free-standing (011) slab of polar orthorhombic (Pca21) HfO2 with 8 cation layers, polar axis c, with 2 × (O replaced by 2 F) on each face per 37 Å² cell; r2SCAN+rVV10 (remark: not checked against measurements); mean bond length of F bound to 1 cation (at the polarization's negative face): 1.88 Å; mean Bader charge of F bound to 1 cation (at the polarization's negative face): -0.65 e; ⟨M–F⟩ bond length of 2-coordinated F at the negative polar (P⁻) termination: 2.12 Å; average net Bader charge of F with 2 cation neighbors at the P− surface: -0.76 e; ⟨M–O⟩ bond length of 3-coordinated O at the negative polar (P⁻) termination: 2.06 Å; average net Bader charge of O with 3 cation neighbors at the P− surface: -1.27 e